Simulation summary

Mg₂V₃O₈ (magnesium vanadium oxide) in No. 186 by r2SCAN+U => lead of the best altermagnetic order over the best other -0.7 meV per magnetic atom
manganese tungstate in No. 109 by r2SCAN+U => lead of the best altermagnetic order over the best other -1.3 meV per magnetic atom
SnV2O5 in C2/c by r2SCAN+U => lead of the best altermagnetic order over the best other -37.6 meV per magnetic atom
SrCoP (strontium cobalt phosphide) in No. 109 by DFT-r2SCAN => lead of the best altermagnetic order over the best other -58.7 meV per magnetic atom
Fe₂CN in No. 111 by DFT-r2SCAN => lead of the best altermagnetic order over the best other -4.9 meV per magnetic atom
CuNi₂O₄ (copper nickel oxide) in No. 15 by r2SCAN+U => lead of the best altermagnetic order over the best other -1.7 meV per magnetic atom
DyFe₄Si₂ (dysprosium iron silicide) in No. 58 by DFT-r2SCAN => lead of the best altermagnetic order over the best other -23.1 meV per magnetic atom
V₃SeF₇ in No. 15 by r2SCAN+U => lead of the best altermagnetic order over the best other -10.4 meV per magnetic atom
Fe₃AlF₁₂ (iron aluminum fluoride) in No. 5 by r2SCAN+U => lead of the best altermagnetic order over the best other 0.0 meV per magnetic atom
Mn2NiGe2 in P-6m2 by DFT-r2SCAN => lead of the best altermagnetic order over the best other -175.6 meV per magnetic atom
MnFe₃O₂(PO₄)₂ in No. 5 by r2SCAN+U => lead of the best altermagnetic order over the best other 1.2 meV per magnetic atom, mean altermagnetic splitting 0.111 eV, largest altermagnetic splitting 0.43 eV
La₂Cu₂O₅ (lanthanum copper oxide) in No. 84 by r2SCAN+U => lead of the best altermagnetic order over the best other -15.2 meV per magnetic atom
molybdenum(II) bromide in No. 14 by r2SCAN+U+rVV10 => lead of the best altermagnetic order over the best other -25.5 meV per magnetic atom
Bi2O3(SeO4) in P21 by DFT-r2SCAN => lead of the best altermagnetic order over the best other -15.9 meV per magnetic atom
BaNi2O2 in I41/amd by DFT-r2SCAN => lead of the best altermagnetic order over the best other -103.7 meV per magnetic atom
Cu₂SiO₄ in No. 121 by r2SCAN+U => lead of the best altermagnetic order over the best other -10.2 meV per magnetic atom
Cr₂Br₃Cl₃ in No. 155 by r2SCAN+U => lead of the best altermagnetic order over the best other -21.6 meV per magnetic atom
Ca₃Mn₂Si₄O₁₄ in No. 15 by r2SCAN+U => lead of the best altermagnetic order over the best other -15.0 meV per magnetic atom
TiRuO4 in P21/c by r2SCAN+U => lead of the best altermagnetic order over the best other -9.6 meV per magnetic atom
CaYMnZrO₆ in No. 9 by DFT-r2SCAN => lead of the best altermagnetic order over the best other -38.1 meV per magnetic atom
copper metasilicate in No. 51 by r2SCAN+U+rVV10 => lead of the best altermagnetic order over the best other -0.4 meV per magnetic atom
Sc₃MoN₄ (scandium molybdenum nitride) in No. 5 by DFT-r2SCAN => lead of the best altermagnetic order over the best other -18.2 meV per magnetic atom
La₂CoIrO₆ (lanthanum cobalt iridium oxide) in No. 14 by r2SCAN+U => lead of the best altermagnetic order over the best other -10.7 meV per magnetic atom
Y2Ru2O7 in Fd-3m by DFT-r2SCAN => lead of the best altermagnetic order over the best other 0.0 meV per magnetic atom